Computed values

[ωB97X-D3(BJ)] gaseous AlCl(NH2)⁻, singlet, anion of: amidochloroaluminium: Hirshfeld charge of the aluminum atom = -0.20 e, Hirshfeld charge of the chlorine atom = -0.45 e, Hirshfeld charge of the amido ligand = -0.35 e
[optB88-vdW//rev-vdW-DF2] the reaction Al(CH3)2Cl2* → Al(CH3)2Cl* + Cl* on Al/Sc-terminated Al3Sc(111) (remark: the same calculation in rev-vdW-DF2 missed its lab check): reaction barrier measured from the adsorbed reactant = 0.12 eV
[r²SCAN-D4/SMD//B3LYP-D4] aqueous-phase hydrolysis of the Ge-S linkage by water in the GeH2(OH)-SGeH3 cluster representing GeS2, model with 3 extra explicit waters, reacting associatively in pure water (remark: this method missed its lab check; rough, as its top isn't a saddle): effective activation Gibbs energy at 25 °C (maximum rise above the lowest preceding minimum, reactants included) = 85.9 kJ mol⁻¹, log10(k_Eyring/s⁻¹) per bond at 25 °C in pure water = -2.2
[r²SCAN+rVV10] HfCl4/fluorinated rutile-SnO2(110) (F_t 4.7 nm⁻², F_br 4.7 nm⁻²), molecular adsorption, coverage 0.78 nm⁻² (remark: partly dissociated, with a bond stretched by over 18%; a bond of the surface opens): shortest interfacial Cl-Sn bond, adsorbate Cl to substrate Sn = 2.38 Å, shortest interfacial Hf-F bond, adsorbate Hf to substrate F = 2.08 Å, largest change in Hf-Cl bond length on adsorption = 0.530 Å
[r²SCAN+rVV10] isolated Mg atom on defective free-standing ML 1T-SnS2 (one V_S, upper S sublayer), at its most stable site (remark: a lower state that displaces an atom of the sheet isn't counted): signed height from the midplane of the layer, positive above = 0.10 Å, Mg Bader charge = 1.68 e, atomic moment of magnesium by Hirshfeld analysis = 0.00 μ_B, net spin moment = 0 μ_B, r_min(Mg–S) = 2.48 Å
[transition-state theory on rev-vdW-DF2//r²SCAN+rVV10] bare Ru(0001), reaction RuCp2 → C10H9Ru* + H* (by C-H scission; RuCp2 = bis(cyclopentadienyl)ruthenium) at a full inhibitor layer of butanal (bound by butanal → C4H7O* + ½ H2; 3.8 per nm²), less one molecule per cell,, 1.57 nm² cell, gas at 10 Pa (remark: not checked against measurements; the inhibitors move aside, over an unknown barrier; with estimated vibrations): Arrhenius activation energy referenced to the adsorbed state at 250 °C = 0.18 eV, log10 of the forward rate constant from the adsorbed state (s⁻¹) at 250 °C = 10.4, log10 kr (reverse reaction, kr in s⁻¹) at 250 °C = 5.2, log10 of the reactive uptake coefficient at 250 °C = -0.1
[r²SCAN] diamond (C), substitutional Ga (GaC), defect charge of -1: isotropic on-site force constant of Ga = 45.2 eV/Å²
[r²SCAN + transition-state theory with a kT/h prefactor] vacant O site near the boundary between non-crystalline SiO2 and non-crystalline InGaZnO4 (model 2), 5.4 Å into the amorphous SiO2 from interface 1, total charge 0, reaction: Si-Si + H2S → Si-SH + H-Si (remark: one path at one site in one model; an end point may not be fully relaxed; more than one step, with one saddle converged; not checked against measurements): base-10 logarithm of the reverse rate constant (s⁻¹) including zero-point energy at 125 °C = -7.1, base-10 logarithm of the reverse rate constant (s⁻¹) including zero-point energy at 400 °C = 1.3